Simulation summary

1. ScAlN2 (P-4m2): revTPSS electron effective mass 0.60 m_e
2. cubic potassium tantalate: DFT-PBE electron effective mass 0.41 m_e; vs observed: electron mass = 0.5 m_e (density-of-states, degenerate n-type, Schottky barrier tunnelling)
3. MnBr2 (C2/m), +1.6% biaxial strain in the (001) plane, other dimensions held: rVV10 (remark: doubtful) electron effective mass 2.07 m_e
4. KTlSnF₆ (P3m1): DFT-PBEsol (remark: doubtful) electron effective mass 1.12 m_e
5. ordered ZnS₀.₆₂₅Se₀.₃₇₅ (P3m1): DFT-PBEsol electron effective mass 0.14 m_e
6. W₃MoSe₆Te₂ (Pmm2), +2% uniaxial deformation along [001], cell otherwise fixed: DFT-PBEsol (remark: doubtful: the k-points may have missed a band edge, or a crossing of bands) electron effective mass 0.63 m_e
7. RbKCa2F6 (Fm-3m), +3% uniaxial strain along [001], other dimensions held: WC electron effective mass 0.53 m_e
8. fluorite cadmium fluoride: vdW-DF-C09 electron effective mass 0.36 m_e; vs observed: electron mass = 0.4 m_e
9. Cu₄In₃AlO₈ (P2/m), uniaxially strained by -1% along [001]: DFT-PBEsol electron effective mass 0.52 m_e
10. titanium dioxide-II (Pbcn), uniaxially strained by -3% along [010]: DFT-PBE (remark: doubtful) electron effective mass 2.01 m_e; vs observed: unstrained TiO2 (anatase, I41/amd): electron mass = 1 m_e (approximate)
11. ordered In₀.₅Al₀.₅N (Pna2₁), uniaxially strained by +2% along [010]: DFT (r2SCAN) electron effective mass 0.21 m_e
12. Mg₂SnSiO₆ (R3): PBE+U electron effective mass 0.37 m_e
13. HgClI (P-4m2), shear strain of +3% between the [100] and [001] directions: PBE+D3(BJ) electron effective mass 0.20 m_e
14. magnesium silicon arsenide (Pna2₁): PBE+D3 electron effective mass 0.39 m_e
15. lead sulfate (Pmn2₁), keeping the CdSO₄ lattice: DFT-PBE electron effective mass 0.62 m_e
16. SrPbTi₂O₆ (Pmm2), biaxial ε_∥ = -1.5%, (010) plane: DFT-PBEsol (remark: doubtful) electron effective mass 0.64 m_e
17. AlSiGeNbO₈ (I-4m2): revTPSS electron effective mass 1.68 m_e
18. Cd₂BeS₂Se (P3m1): DFT-PBE electron effective mass 0.15 m_e
19. magnesium selenide (P6₃mc), keeping the MgS lattice: LAK electron effective mass 0.41 m_e
20. NbSbO5 (Cc): optB88-vdW electron effective mass 0.79 m_e
21. HAlO2, sheet, +2.4% uniaxial strain in its plane, at right angles to a shortest lattice vector: DFT-PBEsol electron effective mass 0.65 m_e
22. Ba₂BiNbO₆ (I4/m): DFT-PBE electron effective mass 0.55 m_e
23. Cs₂LaLuS₄ (C2/m): DFT (r2SCAN) (remark: doubtful) electron effective mass 0.53 m_e
24. 4H-germanium carbide, biaxial ε_∥ = +1%, (0001) plane: SCAN electron effective mass 0.34 m_e